Computed values

Hf4SbN4Te (#10), (20-1)-oriented surface | r²SCAN | γ_surf: 0.95 J/m^2
Lu5Si3C (#193), (0001)-oriented surface, another cut | r²SCAN | γ_surf: 1.49 J/m^2